Simulation summary

formula & symmetry & case & method & dNN(O–Zr) [Å] & spring constant for stretching between oxygen and the closest zirconium atom [eV/Å²] & separation of oxygen from its 2nd nearest neighbouring zirconium atom [Å] & O–Zr stretching force constant for the 2nd nearest Zr atom [eV/Å²] & O–Zr distance (3rd nearest Zr atom) [Å] & O–Zr stretching force constant for the 3rd nearest Zr atom [eV/Å²] \\
\hline
monoclinic ZrO2 & P21/c & fourfold O site & DFT-PBEsol & 2.15 & 3.6 & 2.17 & 3.3 & 2.23 & 1.7 \\